Q: What does r²SCAN + one-dimensional multiphonon theory with HSE06 coupling give for the Si(N)–B(Si) center in β-Si3N4 in P63/m (on the N site with 3 Si neighbours at a mean 1.74 Å, net spin 1 μB at charge -1 and 0 μB at charge -2, in a metastable form at charge -1) (remark: one charge is never the lowest (negative U); the same atoms are lower as another defect; from an extrapolated curve; other routes probably dominate; such values missed their lab check badly, and real capture can be far faster)?
A: The direct multiphonon capture cross-section at 300 K (hole capture at charge -2) is 1.3e-22 cm².